Computed values

With DFT-r2SCAN, we obtain for the (10-10) Co<sub>6</sub>Si<sub>2</sub>B surface (P-62m, no. 189) a γ<sub>surf</sub> of 2.2 J/m².